Simulation summary

With r2SCAN, we obtain for C2Hf4STe (P-6m2) an electrons per atom (filled shells, Te 5p) of 4.3, a band centre from the Fermi level (filled shells, Te 5p) of -4.59 eV, an electrons per atom (filled shells, S 3p) of 4.6 and a band centre from the Fermi level (filled shells, S 3p) of -5.59 eV.
Calculations on C3Hf4Nb2P3 (C2/c) with r2SCAN yield a field gradient Vzz (Nb) of 1.13 ×10²¹ V/m², a field gradient's asymmetry (Nb) of 0.79, a quadrupole coupling size (Nb) of 8.74 MHz and a highest NQR line (Nb) of 1.38 MHz.